Simulation summary

Calculations on Cs3WAsSe3 (space group Pnma) with hybrid DFT (HSE06) yield a calculated band gap of 2.07 eV.
With DFT (r2SCAN), we obtain for MnFe6Si (space group Pm-3) a largest atomic moment of 3.37 μB, a magnetisation of 1.41 T, a size of the spin polarisation at Fermi level of 43 % and a lead of parallel spins over the best other order of -14 meV per magnetic atom.
With DFT (r2SCAN), we obtain for W14Os3Ir15 (space group Pm) a formation energy of -0.28 eV/atom.
Calculations on Ti2Si2O7 (space group C2/m) with r²SCANh yield a largest atomic moment of 0.70 μB, a magnetisation of 0.00 T and a lead of parallel spins over the best other order of -4 meV per magnetic atom.
Experiment gives U3Ni3Sb4 (I-43d) a band gap of 0.27 eV (Y3Au3Sb4 type, polycrystal, thermal gap from exp(Eg/2kT) above about 230 K, resistivity and Hall effect). Calculations on U3Ni3Sb4 (space group I-43d) with hybrid DFT (HSE06) yield a calculated least direct gap of 1.18 eV.
With DFT (r2SCAN), we obtain for OsTeS (space group P2_13) (elements: metals) an energy of the cheapest swap of two unlike atoms of 4.40 eV.
With r²SCAN+rVV10, we obtain for SiPSe (space group P2_1/c) a calculated least direct gap of 2.30 eV.
With DFT (r2SCAN), we obtain for CoPt2B2(10-11) surface (space group R-3m) a work function of 5.13 eV.
With r²SCAN+rVV10, we obtain for ordered Mg0.75Cd0.25B4 (space group Pm) a magnetic moment of 0.00 μB/atom.
Calculations on NaHf2TaN4 (space group R-3m) with DFT (r2SCAN) yield a magnetic moment of 0.00 μB/atom.
Calculations on Ba3Sn2O7 (space group I4/mmm) with hybrid DFT (HSE06) yield a volume of 15.3 Å³/atom.
Calculations on the (01-14) surface of Ba2La4O3N3 (space group P-3m1) with r²SCAN+rVV10 yield a work function of 2.20 eV.